Within HSE06, trigonal AlInPAs [P3m1] (+3% strain applied along the [1-100] axis) is found to have a mean atomic volume of 24.5 Å³ per atom. cubic AuCr2Se4 [Fd-3m] was studied in PET-OMat-S (machine-learned potential), where its E_f equals -0.40 eV/atom. orthorhombic Al2Ga5InP2As6 [Fmm2] (ε_biax = -4.5% in the (001) plane, all other strains zero) was studied in PET-OMat-S (machine-learned potential), where its E_strained − E_unstrained equals 47.60 meV atom⁻¹ and its mean in-plane stress σ_∥ (positive = tensile) equals -7.944 GPa. Within revTPSS, IrO2 [Pa-3] is found to have a calculated energy gap of 0.00 eV. In the lab, IrO2 (rutile, P42/mnm) shows a band gap of 0 eV (metallic, no gap). Ga4NP3 [P3m1] was studied in PBEsol, where its mean atomic volume equals 17.8 Å³ per atom. orthorhombic Ni2Cd [Pnma] was studied in HSE06 (remark: doubtful: the cell isn't fully relaxed), where its E_f equals 0.04 eV/atom. Within EAM (force field), CoNiPt2 [Pmmm] (Pmmm order with 17% unlike pairs) is found to have a mean atomic volume of 12.7 Å³ per atom. Within MACE-MPA-0 (machine-learned potential), MgZnSn2O6 [R3] is found to have an elastic modulus C44 of 75.53 GPa, a Poisson's ratio (Voigt–Reuss–Hill average) of 0.297, a polycrystalline P-wave velocity of 6.693 km/s, a transverse elastic wave velocity in the polycrystal of 3.597 km/s and a θ_D^el of 528.0 K. orthorhombic MoNbO5 [Amm2] (P = 2 GPa) was studied in r2SCAN, where its mean atomic volume equals 13.4 Å³ per atom. Within PET-OMat-S (machine-learned potential), L21 Co2MnSi (biaxially strained by -1.6% in the (001) plane) is found to have an E_strained − E_unstrained of 4.084 meV atom⁻¹ and a mean in-plane stress σ_∥ (positive = tensile) of -3.461 GPa. Sr4CaZn [P4/mmm] (-2.4% biaxial strain in the (001) plane) was studied in HSE06, where its mean atomic volume equals 44.3 Å³ per atom. orthorhombic Al6W2Mo [C222] was studied in HSE06 (remark: doubtful: it includes the strain energy of another functional's geometry), where its E_f equals -0.06 eV/atom. Within r2SCAN, monoclinic Ge2SnSSe2 [C2] (C2-type order, 56% pairs of dissimilar atoms) is found to have an E_f of -0.24 eV/atom. orthorhombic Al4CuAgPtNi [Pmm2] was studied in SevenNet-l3i5 (machine-learned potential), where its polycrystalline shear modulus in the Voigt-Reuss-Hill approximation equals 14.81 GPa, its aggregate Young's modulus Y (VRH) equals 42.60 GPa, its Poisson's ratio (Voigt–Reuss–Hill average) equals 0.438, its polycrystalline P-wave velocity equals 4.205 km/s, its transverse elastic wave velocity in the polycrystal equals 1.395 km/s and its θ_D^el equals 193.6 K. Within rVV10, rhombohedral Ti2Al3Ta2 [R-3m] is found to have a bulk modulus B_0 of 132 GPa. monoclinic Bi2Hg3S2Cl8 [C2/m] was studied in PBEsol+D3(BJ), where its electron effective mass equals 1.73 m_e. Within SevenNet-l3i5 (machine-learned potential), hexagonal RuMnP [P-62m] (remark: not the ground state) is found to have a mean atomic volume of 13.3 Å³ per atom. Within r2SCAN, Cu3AuS2 [R32] (+4.5% uniaxial strain along [0001]) is found to have an avg. transverse strain ε_T of -0.930 %. Within MEAM (force field), tetragonal NiFe3Mn4 [I4/mmm] (remark: without LO-TO splitting) is found to have an ω_max(Γ) of 259 cm^-1. monoclinic Zn2HgMgTeSe3 [Cm] (biaxially strained by +1.5% in the (001) plane) was studied in PBEsol, where its direction-averaged hole mass m_h (harmonic mean) equals 0.203 m_e, its E_strained − E_unstrained equals 1.835 meV atom⁻¹ and its mean in-plane stress σ_∥ (positive = tensile) equals 0.777 GPa. Within AK13, tetragonal AlCuSiTe4 [I-4] is found to have a calculated E_g (direct) of 1.983 eV. triclinic C10H16N2O2 [P-1] (P = 0.5 GPa) was studied in GW (G0W0 from PBEsol), where its calculated energy gap equals 5.22 eV. tetragonal Ga2Ru4MnMg [P4/mmm] (P4/mmm-type order, 33% pairs of dissimilar atoms) was studied in PBEsol+DMFT, where its largest long-lived d-shell local moment in the paramagnetic state equals 2.789 Bohr magnetons and its largest instantaneous d-shell magnetic moment equals 3.131 Bohr magnetons. Within AM05, orthorhombic Pd2Ta2GeSi [Pmc2_1] (remark: doubtful: it includes the strain energy of another functional's geometry) is found to have an E_f of -0.58 eV/atom.